{"formula": "a free-standing (101) film of 6 cation layers cut from tetragonal (P42/nmc) ZrO2", "case": "indexed on a 3.6 × 3.6 × 5.2 Å cell, bare, doped with 1 Ca for Zr and 1 O vacancy per 45 Å² cell, dopants in the second cation layer", "xc": "r²SCAN on r²SCAN+rVV10 geometries", "remark": "not checked against measurements", "energy of solution per Ca ion, rock-salt CaO taken up, monoclinic ZrO2 given off [eV per Ca]": -0.728, "Δ(E_vac,near − E_vac,far) on doping (faces near to and far from the dopants) [eV]": -0.86}